{"formula": "MgCoFe2Ti3(PO4)6", "sg": "P1", "xc": "r²SCAN+U", "electron m* at 13° relative to [111] [m0]": 34}
{"formula": "InSbI4", "sg": "C2/m", "xc": "r²SCAN+rVV10", "ΔE_hull [meV atom⁻¹]": 130, "atomization energy per atom [eV atom⁻¹]": 2.24, "ρ [g/cm3]": 4.94, "formation energy with SOC [eV atom⁻¹]": -0.345}